NbRhPtCu [I-4m2] was studied in r²SCAN, where its V/N equals 14.5 A^3/atom.
C substituting for N (site 1 of 2) in In3N2As [P3m1] (1 in 8) was studied in HSEsol, where its density of electronic states g(E) within roughly 0.4 eV on either side of the Fermi level equals 0.087 states/eV per atom.
The (110) surface of CoAgCu4 [P4mm] (5.5 Å film) was studied in r²SCAN+rVV10, where its total magnetic moment per atom equals 0.31 Bohr magnetons per atom.
Within r²SCAN, Ge$_3$Ta$_3$TiV$_2$ [Amm2] is found to have a crystallographic density D$_x$ of 10.70 g cm⁻³, an average distance from each atom to its closest neighbor of 2.572 Å, an a-axis length of 3.484 Å, a unit-cell edge length b of 11.81 Å, a c-axis length of 6.863 Å and a Ti–neighbour distance averaged over the 12 closest atoms of 2.842 Å.
Within LDA, the (101) surface of Cu$_5$ScY$_4$ [P4/mmm] (13.3 Å thick layer) (remark: doubtful: it includes the strain energy of another functional's geometry) is found to have a surface formation energy of 1.62 J m⁻².
As replacing P (As$_{P}$) (site 2 of 2) in AuP$_5$Sr$_8$ [I$\bar{4}$] (1/10 substitution) was studied in r²SCAN, where its calculated largest E$_g$ near the Fermi energy equals 1.279 eV and its calculated energy gap between occupied and unoccupied states equals 1.279 eV.
Ba$_2$CuO$_3$ [Immm] was studied in TASK, where its density of electronic states g(E) within roughly 0.4 eV on either side of the Fermi level equals 0.121 states/eV per atom.
ScTiNi4Al2 [P4/mmm] was studied in PET-OMat-S (machine-learned potential), where its V/N equals 13.3 A^3/atom.
Within SG4, a free-standing 2D crystal of Bi$_5$S$_4$SbTe$_5$ [Cm] (1L) is found to have a conduction-band effective mass of 0.11 m₀.
As substituting for Ge in Ni5Al2Ge [C2/m] (1 in 4) was studied in PBEsol, where its density of electronic states g(E) within roughly 0.4 eV on either side of the Fermi level equals 0.571 states/eV per atom.
The (001) surface of InO$_4$Ta [C2/m] (6.6 Å thick layer) was studied in r²SCAN, where its surface formation energy equals 1.23 J m⁻².
O replacing N (O$_{N}$) (site 1 of 2) in N$_3$Zr$_4$ [P$\bar{1}$] (1/12 substitution) was studied in PBEsol, where its substitutional energy equals -1.40 eV.
The (100) surface of FeNi$_4$Pd [C2/m] (15.1 Å thick layer) was studied in HSE06, where its calculated band gap equals 0.00 eV.
The (110) surface of InTa$_3$ [P4/mmm] (12.1 Å thick layer) was studied in PBEsol, where its density of electronic states g(E) within roughly 0.2 eV on either side of the Fermi level equals 0.729 states/eV per atom.
Within HSE06+D3(BJ), USeO5 [P2_1/m] is found to have a calculated band gap of 4.08 eV.
The (001) surface of BiClF$_2$ [Cmcm] (10.8 Å thick layer) was studied in vdW-DF3-opt1, where its E$_{vac}$ − E$_{VBM}$ equals 8.16 eV.
Mg substituting for Zn (6-fold site) in Ti3Zn3N [Fd-3m] (1 in 12) was studied in PBEsol, where its density of electronic states g(E) within roughly 0.4 eV on either side of the Fermi level equals 0.728 states/eV per atom.
The (100) surface of CuNb$_2$ [I4/mcm] (12.5 Å thick layer) was studied in HSE06, where its work function φ equals 3.69 eV.
B$_6$Ta$_2$W [R$\bar{3}$m] was studied in r²SCAN, where its crystallographic density D$_x$ equals 12.45 g cm⁻³, its average distance from each atom to its closest neighbor equals 1.957 Å, its a-axis length equals 5.300 Å, its c-axis length equals 10.04 Å, its Ta–neighbour distance averaged over the 12 closest atoms equals 2.437 Å and its W–neighbour distance averaged over the 12 closest atoms equals 2.428 Å.
I replacing S (I$_{S}$) (next to 1 Hf and 2 Sn) in HfS$_2$Se$_6$Sn$_3$ [Pm] (1/4 substitution) was studied in r²SCAN+D3(BJ), where its substitutional energy equals 0.02 eV.
Within r²SCAN+SOC, the (110) surface of Au$_5$Ca$_4$In [P4/mmm] (5.0 Å thick layer) (remark: doubtful: it includes the strain energy of another functional's geometry) is found to have a surface formation energy of 0.62 J m⁻².
BaCaOSb$_2$Sr$_2$ [I4mm] was studied in PBEsol, where its V/N equals 30.2 A^3/atom.
The (11$\bar{2}$0) surface of FeLa$_2$O$_6$Sn [R$\bar{3}$] (11.6 Å thick layer) was studied in PBEsol (remark: not the ground state), where its total magnetic moment per atom equals 0.40 Bohr magnetons per atom.
Within r²SCAN, the (100) surface of BaAg2GaGe [P4/nmm] (6.8 Å film) is found to have a work function φ of 3.28 eV.